TiTa2Ru5Al2 (No. 123), (101) surface plane, thickness t = 12.1 Å | HSE06 | calculated band gap: 0.00 eV
TiSi2C3 (No. 156), (11-20) surface plane, thickness t = 4.7 Å | HSE06 | calculated band gap: 0.40 eV
Pb5Se2Te3 (Immm), (100) surface, 8.9 Å film | HISS (remark: doubtful: the cells may differ in a second way, such as a distortion that only some of them made, so their differences needn't come from the stated change) | calculated band gap: 1.49 eV
In3Ga5Al2P6As4 (C2) | M06-2X | calculated band gap: 4.11 eV